| Formula | Space group | System | Method | Remark | Result |
|---|---|---|---|---|---|
| β-Si3N4 | - | H(i) defect, in the lowest-lying minimum on its diffusion path | DFT-PBEsol | not checked against measurements | lowest principal value of the elastic dipole (positive if it expands the crystal) (charge +1, Fermi level at the valence band top) 1.5 eV; middle principal value of the elastic dipole (positive if it expands the crystal) (charge +1, Fermi level at the valence band top) 3.6 eV; highest principal value of the elastic dipole (positive if it expands the crystal) (charge +1, Fermi level at the valence band top) 3.6 eV |
| baddeleyite (ZrO2) | - | Mg(Zr)–V(O) complex, lowest-energy configuration for each charge state | DD-r2SCAN | the supercell may bias an open shell's anisotropy; a doubtful electronic state; not checked against measurements | lowest principal value of the elastic dipole (positive if it expands the crystal) (charge -1, Fermi level at the valence band top) -5.9 eV; middle principal value of the elastic dipole (positive if it expands the crystal) (charge -1, Fermi level at the valence band top) -3.3 eV; highest principal value of the elastic dipole (positive if it expands the crystal) (charge -1, Fermi level at the valence band top) 3.5 eV |
| wurtzite AlN | P6_3mc, no. 186 | B(Al)–C(N) complex, lowest-energy configuration for each charge state | DFT-r2SCAN | not checked against measurements | lowest principal value of the elastic dipole (positive if it expands the crystal) (charge +2, Fermi level at the valence band top) -14.4 eV; middle principal value of the elastic dipole (positive if it expands the crystal) (charge +2, Fermi level at the valence band top) -9.7 eV; highest principal value of the elastic dipole (positive if it expands the crystal) (charge +2, Fermi level at the valence band top) 20.0 eV |
| InGaZnO4 | P2/m | Ta on Ga's site, with its cations ordered, in its lowest form at each charge | DD-r2SCAN | not checked against measurements | lowest principal value of the elastic dipole (positive if it expands the crystal) (charge +2, Fermi level at the valence band top) 6.8 eV; middle principal value of the elastic dipole (positive if it expands the crystal) (charge +2, Fermi level at the valence band top) 9.6 eV; highest principal value of the elastic dipole (positive if it expands the crystal) (charge +2, Fermi level at the valence band top) 20.7 eV |
| C54 TiSi2 | - | S(Ti) defect | RPBE | not checked against measurements | lowest principal value of the elastic dipole (positive if it expands the crystal) 5.3 eV; middle principal value of the elastic dipole (positive if it expands the crystal) 8.6 eV; highest principal value of the elastic dipole (positive if it expands the crystal) 8.8 eV |
| hcp Co | - | Nb(Co)–V(Co) complex, in the lowest-lying minimum on its diffusion path | RPBE | a rival form or path lies close; this method missed its lab check | lowest principal value of the elastic dipole (positive if it expands the crystal) -0.1 eV; middle principal value of the elastic dipole (positive if it expands the crystal) 1.9 eV; highest principal value of the elastic dipole (positive if it expands the crystal) 6.0 eV |
| 4H-SiC | - | Cu(Si) defect, lowest-energy configuration for each charge state | DFT-HSE06 | not checked against measurements | lowest principal value of the elastic dipole (positive if it expands the crystal) (charge -2, Fermi level at the valence band top) 0.1 eV; middle principal value of the elastic dipole (positive if it expands the crystal) (charge -2, Fermi level at the valence band top) 6.3 eV; highest principal value of the elastic dipole (positive if it expands the crystal) (charge -2, Fermi level at the valence band top) 14.6 eV |
| α-MoSi2 | I4/mmm | Li on Mo's site | DFT-r2SCAN | not checked against measurements | lowest principal value of the elastic dipole (positive if it expands the crystal) 1.5 eV; middle principal value of the elastic dipole (positive if it expands the crystal) 1.5 eV; highest principal value of the elastic dipole (positive if it expands the crystal) 1.6 eV |
| C16 CuAl2 | - | Ga(Al) defect | DFT-r2SCAN | not checked against measurements | lowest principal value of the elastic dipole (positive if it expands the crystal) 0.2 eV; middle principal value of the elastic dipole (positive if it expands the crystal) 0.5 eV; highest principal value of the elastic dipole (positive if it expands the crystal) 0.6 eV |
| diamond (C) | - | Ge(C)–V(C) complex, lowest-energy configuration for each charge state | DFT-HSE06 | - | lowest principal value of the elastic dipole (positive if it expands the crystal) (charge -1, Fermi level at the valence band top) -15.0 eV; middle principal value of the elastic dipole (positive if it expands the crystal) (charge -1, Fermi level at the valence band top) 28.0 eV; highest principal value of the elastic dipole (positive if it expands the crystal) (charge -1, Fermi level at the valence band top) 34.3 eV |
| monoclinic HfO2 | - | N(i) defect, lowest-energy configuration for each charge state | DFT-HSE06 | not checked against measurements | lowest principal value of the elastic dipole (positive if it expands the crystal) (charge +3, Fermi level at the valence band top) 5.9 eV; middle principal value of the elastic dipole (positive if it expands the crystal) (charge +3, Fermi level at the valence band top) 13.9 eV; highest principal value of the elastic dipole (positive if it expands the crystal) (charge +3, Fermi level at the valence band top) 17.9 eV |
| hcp Ru | P6_3/mmc, no. 194 | Ga(Ru)–V(Ru) complex, in the lowest-lying minimum on its diffusion path | DFT-r2SCAN | a rival form or path lies close; the same calculation in PBEsol missed its lab check | lowest principal value of the elastic dipole (positive if it expands the crystal) -8.0 eV; middle principal value of the elastic dipole (positive if it expands the crystal) -7.8 eV; highest principal value of the elastic dipole (positive if it expands the crystal) -3.9 eV |
| zinc-blende SiGe | - | Y(Si) defect, ordered phase of the alloy, minimum-energy defect configuration at each q | DFT-r2SCAN | not checked against measurements | lowest principal value of the elastic dipole (positive if it expands the crystal) (charge -1, Fermi level at the valence band top) 4.2 eV; middle principal value of the elastic dipole (positive if it expands the crystal) (charge -1, Fermi level at the valence band top) 8.4 eV; highest principal value of the elastic dipole (positive if it expands the crystal) (charge -1, Fermi level at the valence band top) 8.4 eV |
| wurtzite GaN | - | Mo(i) defect, lowest-energy configuration for each charge state | DFT-r2SCAN | not checked against measurements | lowest principal value of the elastic dipole (positive if it expands the crystal) (charge +2, Fermi level at the valence band top) 16.8 eV; middle principal value of the elastic dipole (positive if it expands the crystal) (charge +2, Fermi level at the valence band top) 23.6 eV; highest principal value of the elastic dipole (positive if it expands the crystal) (charge +2, Fermi level at the valence band top) 29.3 eV |
| diamond cubic Si | Fd-3m | Sb on Si's site next to interstitial H, in its lowest form at each charge | DFT-HSE06 | - | lowest principal value of the elastic dipole (positive if it expands the crystal) (charge 0) 7.5 eV; middle principal value of the elastic dipole (positive if it expands the crystal) (charge 0) 7.5 eV; highest principal value of the elastic dipole (positive if it expands the crystal) (charge 0) 9.0 eV |
| zinc-blende InP | - | P(i) defect, lowest-energy configuration for each charge state | DFT-r2SCAN | - | lowest principal value of the elastic dipole (positive if it expands the crystal) (charge +1, Fermi level at the valence band top) 3.8 eV; middle principal value of the elastic dipole (positive if it expands the crystal) (charge +1, Fermi level at the valence band top) 9.2 eV; highest principal value of the elastic dipole (positive if it expands the crystal) (charge +1, Fermi level at the valence band top) 16.5 eV |